Simulation summary

Crystal	Space group	Case	Theory	Result
Cd4S3Se	P-43m, no. 215	-1% uniaxial strain along [110]	PBE	density 4.822 g/cm3; avg. NN distance r_NN 2.584 angstrom; minimum first-shell coordination distance d_min of Cd 2.574 angstrom; longest Cd bond length in the first coordination shell 2.658 angstrom; mean transverse normal strain 0.345 %
SiGe	P63/mmc, no. 194	-	LDA	average DOS within approximately ±0.2 eV of the Fermi level 0.364 states/eV per atom; G_H 30.48 GPa; VRH Young's modulus 81.74 GPa; relative energy vs. the R-3m polymorph 274.6 meV/atom
NiFe2	Fmmm, no. 69	-	MEAM (force field)	average volume per atom 11.6 Å³ per atom
Ga2Se3	P6122, no. 178	-	PBEsol	lattice parameter a 6.670 angstrom; c lattice constant 19.16 angstrom; density 5.079 g/cm3; avg. NN distance r_NN 2.389 angstrom; minimum first-shell coordination distance d_min of Se 2.355 angstrom; longest Se bond length in the first coordination shell 2.495 angstrom
Zn4MgO5	C2/m, no. 12	-1.5% biaxial strain in the (001) plane	r2SCAN+D4	electron effective mass m* 0.25 mₑ
Sn3Sr2BaO9	P-3m1, no. 164	-	PBEsol	average volume per atom 13.6 Å³ per atom
Sn4Ni3	C2/m, no. 12	-1% uniaxial strain along [001]	PBEsol	longest Ni bond length in the first coordination shell 2.733 angstrom; mean transverse normal strain 0.335 %
L10 PtCo	P4/mmm, no. 123	spins alternating (110) planes	PBE	resistivity–mean free path product in the basal plane 4.983 10⁻¹⁶ Ω m²; bulk resistivity × MFP, c direction 5.452 10⁻¹⁶ Ω m²; relative energy (reference: run with ferromagnetic initial moments) 284.4 meV per Co atom